Simulation summary

orthorhombic CN$_4$Si$_2$ (Aea2), Ir$_{Si}$ center | G0W0@r²SCAN + r²SCAN relaxation energies (remark: spin-orbit coupling matters here, and is left out; less sure for a partly filled d or f shell; a charge may not be stable; the carriers may be the host's own; the host's gap may be too narrow; not converged with the cell's size; not checked against measurements) | charge-state transition level (+1/+2) referenced to the VBM 0.45 eV